Computed values

Cr5Mn (space group C2/m), (110) surface, 10.6 Å film; r2SCAN; density of states N(E) averaged over approximately EF ± 0.2 eV: 0.967 states/eV per atom
HfTe4 (space group P4/mcc); vdW-DF-cx; density of states N(E) averaged over approximately EF ± 0.2 eV: 0.227 states/eV per atom
LaIrGe (space group P63/mmc), (11-20) surface, 8.5 Å film; HSE06; density of states N(E) averaged over approximately EF ± 0.2 eV: 0.431 states/eV per atom
Y2AuSi2 (space group P4/mbm); sX-LDA; density of states N(E) averaged over approximately EF ± 0.2 eV: 0.446 states/eV per atom
SnAs, (100) film, about 8 Å thick, with Pb for the outermost Sn; LDA (remark: doubtful); density of states N(E) averaged over approximately EF ± 0.2 eV: 0.337 states/eV per atom
(010) LaYPd2In4 surface (space group Amm2), 4.6 Å thick film; HSE06 (remark: doubtful); density of states N(E) averaged over approximately EF ± 0.2 eV: 0.357 states/eV per atom
Ta4Mn (space group I4/m), (110) surface, 15.3 Å film; r2SCAN; density of states N(E) averaged over approximately EF ± 0.2 eV: 0.791 states/eV per atom
TaNi3 (space group R-3m), (0001) surface, 12.8 Å film; HISS; density of states N(E) averaged over approximately EF ± 0.2 eV: 0.297 states/eV per atom
FeRhAl2 (space group P4/mmm), (110) surface, 6.2 Å film; PBEsol; density of states N(E) averaged over approximately EF ± 0.2 eV: 0.779 states/eV per atom; spin polarisation near the Fermi level: -58.21 %; max. atomic spin moment ms: 1.865 μB
Ca3Pt2In3 (space group P-62m), (10-10) surface, 12.7 Å film; v2-sregTM (remark: doubtful); density of states N(E) averaged over approximately EF ± 0.2 eV: 0.531 states/eV per atom
Hf2MoPd (space group P4/mmm); r2SCAN; density of states N(E) averaged over approximately EF ± 0.2 eV: 0.619 states/eV per atom; average electron speed at the Fermi level: 4.416 10⁵ m/s
(11-20) IrB3 surface (space group P63/mmc), 4.4 Å thick film; PBEsol; density of states N(E) averaged over approximately EF ± 0.2 eV: 0.480 states/eV per atom